Computed values

Task: estimate the r2SCAN+rVV10 result for a neutral Ag vacancy in Ba2AgBiTe [P63/mmc].
Answer: M$_{tot}$(with vacancy) − M$_{tot}$(pristine) 0.00 Bohr magnetons

Task: estimate the HSE result for AgCuBeSiTe4 [I-4].
Answer: theoretical minimum direct band gap 2.06 eV and theoretical band-gap energy (incl. SOC) 1.54 eV